the gas-phase oxidative addition Ir(hfac)(CO) + NH3 → IrH(hfac)(NH2)(CO), hfac: hexafluoroacetylacetonate by ωB97X-D3(BJ) (remark: a species has a lower, rearranged form) -> q(Ir) (Hirshfeld, product) 0.26 e
conversion of Ir(acac)(CO) to Ir(SiH₂Cl)(acac)Cl(CO) by vapor-phase oxidative addition of SiH₂Cl₂, acac: acetylacetonate by ωB97X-D3(BJ) -> q(Ir) (Hirshfeld, product) 0.21 e
gas-phase oxidative addition Ir(hfac)(CO) + SiH4 → IrH(SiH3)(hfac)(CO), hfac: hexafluoroacetylacetonate by ωB97X-D3(BJ) -> q(Ir) (Hirshfeld, product) 0.15 e
vapor-phase oxidative addition (OA) step Ir(CH₂CHCH₂)(CO)₂ + Si₂H₆ → Ir(CH₂CHCH₂)(SiH₃)₂(CO)₂ by ωB97X-D3(BJ) -> q(Ir) (Hirshfeld, product) 0.03 e
gas-phase oxidative addition IrCp(CO) + SiH4 → IrH(SiH3)Cp(CO) by ωB97X-D3(BJ) -> q(Ir) (Hirshfeld, product) 0.06 e
vapor-phase oxidative addition (OA) step IrH(CO)₃ + SiH₄ → IrH₂(SiH₃)(CO)₃ by ωB97X-D3(BJ) -> q(Ir) (Hirshfeld, product) -0.02 e
gas-phase oxidative addition of CH₃OH to Ir(acac)(CO) to give IrH(CH₃O)(acac)(CO), acac: acetylacetonate by ωB97X-D3(BJ) -> q(Ir) (Hirshfeld, product) 0.31 e
insertion reaction IrH(CO)₄ + SiH₂ → Ir(SiH₃)(CO)₄ in the gas phase by ωB97X-D3(BJ) -> q(Ir) (Hirshfeld, product) -0.03 e, q(Si) (Hirshfeld, product) 0.16 e
vapor-phase oxidative addition (OA) step IrH(CO)₃ + H₂O → IrH₂(OH)(CO)₃ by ωB97X-D3(BJ) -> q(Ir) (Hirshfeld, product) 0.10 e
H₂O oxidative addition at the (acac)Ir fragment to form (acac)IrH(OH) in the gas phase, acac: acetylacetonate by ωB97X-D3(BJ) -> q(Ir) (Hirshfeld, product) 0.27 e
gas-phase oxidative addition IrCp + SiH4 → IrH(SiH3)Cp by ωB97X-D3(BJ) -> q(Ir) (Hirshfeld, product) 0.08 e
gas-phase oxidative addition Ir(C2H4)(acac) + SiH4 → IrH(C2H4)(SiH3)(acac), acac: acetylacetonate by ωB97X-D3(BJ) -> q(Ir) (Hirshfeld, product) 0.15 e